Calculated properties

With r2SCAN meta-GGA, we obtain for FrRb₂As (Cmcm, no. 63) a ρ of 4.76 g/cc.

With r2SCAN+rVV10, we obtain for MoNi₃As₃ (Pmmn, no. 59) a ρ of 8.53 g/cc, a formation energy with respect to competing phases of 112 meV/atom, an E_coh per atom of 4.49 eV/atom and a density of states at the Fermi energy of 0.48 per eV per atom.

Calculations on Sr₂InO₃I (P4/nmm, no. 129) with r2SCAN+rVV10 yield a ρ of 5.52 g/cc, a formation energy with respect to competing phases of 30 meV/atom and an E_coh per atom of 4.79 eV/atom.

With GGA-PBEsol, we obtain for CaAl₂F₈ (P2₁/m, no. 11) a ρ of 3.26 g/cc and a formation energy with respect to competing phases of 35 meV/atom.

Calculations on LaBiPdS₅ (P2₁/c, no. 14) with r2SCAN+rVV10 yield a ρ of 5.76 g/cc, a formation energy with respect to competing phases of 140 meV/atom and an E_coh per atom of 4.27 eV/atom.

With r2SCAN meta-GGA, we obtain for CdAu₂GeTe₄ (I4̄2m, no. 121) a ρ of 7.15 g/cc, a formation energy with respect to competing phases of 66 meV/atom, an E_coh per atom of 2.76 eV/atom and a density of states at the Fermi energy of 0.05 per eV per atom.

Calculations on Ra4Bi2O9 (P-1) with r2SCAN meta-GGA yield a ρ of 8.68 g/cc, a formation energy with respect to competing phases of -15 meV/atom and an E_coh per atom of 4.43 eV/atom.

With r2SCAN+rVV10, we obtain for RbNaLiMn₃P₃ (P4mm, no. 99) a ρ of 3.52 g/cc, a formation energy with respect to competing phases of 5 meV/atom and an E_coh per atom of 3.44 eV/atom.

Calculations on AlSbSiO₆ (P312, no. 149) with r2SCAN+rVV10 yield a ρ of 5.41 g/cc, a formation energy with respect to competing phases of 175 meV/atom and an E_coh per atom of 5.59 eV/atom.

Calculations on Ho₂CrO₂S₄ (P2₁/c, no. 14) with r2SCAN+rVV10 yield a ρ of 6.21 g/cc, a formation energy with respect to competing phases of 61 meV/atom and a density of states at the Fermi energy of 0.07 per eV per atom.

Calculations on Ti₂GeO₆ (P321, no. 150) with r2SCAN+rVV10 yield a ρ of 4.93 g/cc and an E_coh per atom of 6.30 eV/atom.

Calculations on Pt₂Ga₂Te₅ (P3̄m1, no. 164) with r2SCAN+rVV10 yield a ρ of 8.12 g/cc, a formation energy with respect to competing phases of 28 meV/atom, an E_coh per atom of 3.85 eV/atom and a density of states at the Fermi energy of 0.15 per eV per atom.